First-principles data

crystal & symmetry & case & functional & remark & result \\
\hline
Cr2GaN & R3m & no spin & WC & - & N(E) within ~0.4 eV of E_F 1.066 states/eV per atom \\
ZrCo2Ga Heusler alloy & - & - & r²SCAN & - & net spin moment 0.25 μB per atom \\
Hg2Mg2STe3 & Pmmm & - & r²SCAN & - & mass density 6.981 g cm⁻³; mean nearest-neighbour (NN) spacing 2.835 angstrom; lattice parameter a 4.079 angstrom; lattice parameter b 6.030 angstrom; c 8.362 angstrom; average nearest-neighbor distance at the 6-coordinate Mg site 2.961 angstrom \\
B4NP2Sb & Pm & - & r²SCAN & - & mass density 4.267 g cm⁻³; mean nearest-neighbour (NN) spacing 1.840 angstrom; lattice parameter a 5.557 angstrom; lattice parameter b 3.201 angstrom; c 5.602 angstrom; conventional unit cell angle β 109.8 degrees \\
BaMg2Cu3 & P4/mmm & - & MVS & - & N(E) within ~0.2 eV of E_F 0.495 states/eV per atom \\
ordered Hf0.8Zr0.2Se2 & - & atomically thin sheet, in-plane ε_xx = ε_yy = +3% & HISS+SOC & - & CBM depth below vacuum 4.74 eV \\
In4BAs3Sb2 & Cm & +2% biaxial strain in the (001) plane & r²SCAN & - & volume 28.1 A^3/atom \\
Sc2MnAgC & P4/mmm & - & r²SCAN & not the ground state; doubtful & C44 61.67 GPa; element-resolved orbital moment for the most magnetic element 0.011 Bohr magnetons; Poisson's ratio (Voigt–Reuss–Hill average) 0.230; v_L (polycrystal) 6.166 km s⁻¹; polycrystalline shear wave velocity 3.653 km s⁻¹; Debye temperature from elastic wave velocities 473.8 K \\
YSc2SnC & P4/mmm & - & HSE06 & - & calculated band gap E_g 0.00 eV \\
InTe2 & C2/m & - & vdW-DF2 & doubtful: this method may have relaxed the cell to another structure than the given one & formation energy per atom -0.17 eV per atom \\
Sn4PtS10 & C2/m & - & GW (G₀W₀@r2SCAN) & - & calculated minimum direct band gap 2.509 eV \\
Ti3Cu & Pm-3m & - & vdW-DF-cx & - & min. optical phonon freq. at Γ (imag. as negative) 148.4 1/cm \\
La4In5O13 & Pbam & - & r2SCAN+D4 & - & volume 14.1 A^3/atom \\
Mg2Hf2SbAs & Cmcm & (001)-plane biaxial strain: -0.5% & PBEsol & - & N(E) within ~0.4 eV of E_F 0.421 states/eV per atom; strain-induced change in total energy 0.702 meV atom⁻¹; mean biaxial stress (tension positive) -1.047 GPa \\
Ga2S2Te & I41md & uniaxial [100] strain of +0.5% & r²SCAN & - & strain-induced change in total energy 0.092 meV atom⁻¹; applied uniaxial stress (σ > 0 for tension) 0.307 GPa \\
AgNiS2 & P63/mmc & +1.5% biaxial strain in the (0001) plane & PBEsol & - & N(E) within ~0.2 eV of E_F 0.629 states/eV per atom; strain-induced change in total energy 3.194 meV atom⁻¹; mean biaxial stress (tension positive) 2.080 GPa \\
Ag3SF2 & Immm & - & SevenNet-l3i5 (machine-learned potential) & - & volume 16.5 A^3/atom \\
VGa2O4 & Imma & - & HSE06 & - & calculated band gap E_g 0.00 eV \\
TaNbCo & P4/nbm & - & PBEsol & - & volume 15.1 A^3/atom \\
Pt3AgZn2 & P4/mmm & - & PBEsol & doubtful: two programs disagree under PBEsol & real part of the complex refractive index at 193 nm 1.672 \\
Al4AsP3S8Se8 & C2 & - & r²SCAN & - & mass density 3.208 g cm⁻³; mean nearest-neighbour (NN) spacing 2.171 angstrom; lattice parameter a 18.04 angstrom; lattice parameter b 9.019 angstrom; c 8.165 angstrom; conventional unit cell angle β 114.9 degrees \\
K3BSb2 & C2/c & on the lattice of K3BAs2 & HSE06 & - & mean nearest-neighbour (NN) spacing 2.563 angstrom; average distance from the Sb site to the atoms in its nearest-neighbour shell 2.054 angstrom \\
MnPd4CuGa2 & P4/mmm & at 6 GPa & PBEsol & - & lattice parameter a 4.375 angstrom; c 5.605 angstrom; mass density 10.58 g cm⁻³; mean nearest-neighbour (NN) spacing 2.597 angstrom; shortest Mn–neighbor distance in the first coordination shell 2.599 angstrom; longest Mn–X distance (X = first-shell neighbor) 3.094 angstrom \\
UPd4Al & F-43m & - & PBEsol+SOC & doubtful: a missing or small moment may come from starting with too little spin, or none & N(E) within ~0.2 eV of E_F 1.737 states/eV per atom \\